According to r2SCAN+rVV10//rev-vdW-DF2, the elementary step cyclo[C(C)CCHCHCHCH]* + O* -> cyclo[C(C)CCCHCHCH]* + OH* on the Ru(10-15) surface (remark: the same calculation in rev-vdW-DF2 missed its lab check) has an energy barrier measured from the isolated adsorbed reactants of 1.81 eV. At the r2SCAN+rVV10//rev-vdW-DF2 level, the reaction Mo((CH3)3CN)2(N(CH3)2)2* + O* → Mo(CH3C(CH2)(CH3)N)((CH3)3CN)(N(CH3)2)2* + OH* on Mo(110) (remark: the same calculation in rev-vdW-DF2 missed its lab check) shows an energy barrier measured from the isolated adsorbed reactants of 1.66 eV. At the rev-vdW-DF2 level, the reaction Rh(Cp)* + O* → Rh* + cyclo[CH(O)CHCHCHCH]* on Rh(211) (remark: this method missed its lab check; the saddle is only one stage's, and another may be higher; a much lower path may exist; DFT didn't follow the whole path) shows an energy barrier measured from the isolated adsorbed reactants of 2.28 eV. According to rev-vdW-DF2, the reaction CH3C(O)CHCHCHCH* + O* → CH3C(O)CHCCHCH* + OH* on Ir(111) (remark: this method missed its lab check) has an energy barrier measured from the isolated adsorbed reactants of 1.43 eV.